Computed values

Task: estimate the HISS result for a vacancy on the O sublattice adjacent to Ge at the Al position in corundum (Al₂O₃) (net spin 0 μB at charge +1 and 1 μB at charge 0) (remark: this method missed its lab check).
Answer: transition level ε(+/0) measured from the VBM 6.46 eV and transition level ε(+/0) measured down from the CBM 2.98 eV

Task: estimate the r2SCAN result for vacancy-mediated Fe diffusion in hexagonal WC (space group P-6m2) (on C's site, paired with a vacancy of C) (remark: not checked against measurements; an upper bound; a lower path may be missing; activation energies built on it missed their lab check).
Answer: barrier to migration parallel to the (001) plane 3.56 eV and peak energy of the highest impurity–vacancy exchange step, measured from the most strongly bound impurity–vacancy pair 1.40 eV

Q: What does transition-state theory with Eckart tunneling on ωB97M-V//ωB97X-D3(BJ) give for the gas-phase insertion reaction of GeH₂ with SiH₂I₂ giving GeH₃SiHI₂ (remark: this method missed its lab check on rates; part of the path wasn't followed, so the barrier may be higher; overstated, as the saddle lies below the reactants; may be far slower at low pressure)?
A: The log10 P_rxn (per collision, T = 100 °C, high-pressure limit) is -1.1, the log10 P_rxn (per collision, T = 200 °C, high-pressure limit) is -1.8, the log10 P_rxn (per collision, T = 300 °C, high-pressure limit) is -2.2 and the log10 P_rxn (per collision, T = 400 °C, high-pressure limit) is -2.4.

Q: What does r2SCAN+rVV10 give for a 3-atom Co cluster on α-cristobalite SiO2(101) with 4.9 Cl per nm² (remark: this method missed its lab check; reactions weren't searched for, so a lower one may exist)?
A: The energy of the surface-bond-breaking configuration relative to the lowest-energy intact configuration is -2.79 eV.

Q: What does HSE06 give for Zn on Ga's site next to Zn on Ga's site in zinc-blende GaP (space group F-43m) (charge -1, spin 1/2, about C2v symmetry, nucleus: P with 4 Ga at 2.35 to 2.37 Å, 3.84 Å from the atom with the most spin, mean of 4 alike) (remark: probably depends on the cell's size; the isotropic part lacks core polarization)?
A: The isotropic ³¹P hyperfine coupling constant is 5.06 MHz and the dipolar ³¹P hyperfine coupling T (A∥ = A_iso + 2T) is 8.21 MHz.

Task: estimate the optB86b-vdW on r2SCAN geometries result for vacancy-mediated Zn diffusion in hexagonal NbN (space group P-6m2) (on Nb's site, paired with a vacancy of Nb) (remark: the same calculation in r2SCAN missed its lab check).
Answer: diffusion activation energy at constant vacancy concentration 1.93 eV

Q: What does r2SCAN give for an H atom (neighbours In at 1.87 Å (which has 4 O), In at 1.99 Å (5 O); nearest O at 2.69 and 2.72 Å) at interstitial H (charge -1; as H on metal; nearest metals In at 1.9 Å, In at 2.0 Å, Zn at 2.7 Å, In at 3.2 Å and In at 3.4 Å) in amorphous In-Zn mixed oxide with a molar In-to-Zn ratio of 5:1 (remark: such values missed their lab check, which had only other elements; a learned potential made the glass; usually not the lowest form at this charge)?
A: The ²H C_Q is 0.034 MHz and the asymmetry ηQ of the quadrupole coupling tensor is 0.77.

Task: estimate the optB88-vdW//rev-vdW-DF2 result for RhCl(PF₃)₂* → Rh(PF₃)₂* + Cl* on Rh(211) already carrying 11.2 × 10¹⁴ B adatoms/cm² (1.78 nm² cell) (remark: the same calculation in rev-vdW-DF2 missed its lab check on clean surfaces' barriers; the surface itself rearranges; only an estimate, as no saddle converged).
Answer: transition-state energy referenced to the vapour-phase reactant -3.79 eV

Task: estimate the r2SCAN+rVV10 result for the etch step *Zn + *OH + HF(g) + HF(g) → *Zn-F + HF(g) + H2O(g) (HF turning OH into H2O, with a second HF as the proton's relay) on hydroxylated wurtzite ZnO(0001) slab with 5.6 bridging OH per square nanometre (1.08 nm² cell) (remark: the polar slab has an unscreened field; the saddle covers only a later part of the step; charges from the smooth valence density).
Answer: partial charge (Bader) on the reacting oxygen at the transition state -1.34 e

Q: What does r2SCAN+rVV10//rev-vdW-DF2 give for CHOH adsorbed on the Ru(0001) surface precovered with 11.8 × 10^14 F atoms/cm² (1.02 nm² cell) (remark: the same calculation in rev-vdW-DF2 missed its lab check on clean surfaces)?
A: The formation energy taking CH₄(g), H₂O(g) and H₂(g) as reference states is 1.31 eV.

Task: estimate the r2SCAN result for an H atom (neighbours Zn at 1.66 Å (which has 4 O), Ga at 1.76 Å (4 O); nearest O at 2.41 and 2.41 Å) at interstitial H (charge -1; as H on metal; nearest metals Zn at 1.7 Å, Ga at 1.8 Å, Zn at 2.6 Å, Ga at 2.7 Å and Zn at 2.7 Å) in amorphous Ga-Zn mixed oxide with a molar Ga-to-Zn ratio of 1:1 (remark: such values missed their lab check, which had only other elements; a learned potential made the glass; usually not the lowest form at this charge; the sign means little, as η is near 1).
Answer: ²H C_Q 0.044 MHz and asymmetry ηQ of the quadrupole coupling tensor 0.95

Task: estimate the r2SCAN+rVV10 result for a free-standing (111) film of 5 cation layers cut from cubic (fluorite, Fm-3m) CeO2 (with 3 HCl taken up on each face per 51 Å² cell) (remark: not checked against measurements; sensitive to the arrangement of H; the k-mesh can miss a band edge).
Answer: average ionization potential of the two surfaces 7.73 eV, electron affinity E_vac − EC (avg. of both sides) 6.22 eV and theoretical energy gap (counting any surface states) 1.5 eV